First-principles data

According to r2SCAN meta-GGA, Cu2InGaO4 (P-3m1) has a shear modulus of 47 GPa and a Young's modulus of 127 GPa.